Calculated properties

crystal, method, relative energy (starting structure = 0) [eV]
"Si: silicon with 1 B and 3 O added, and 1 Si removed, in charge state −1, structure 88986c", PBEsol, -1.13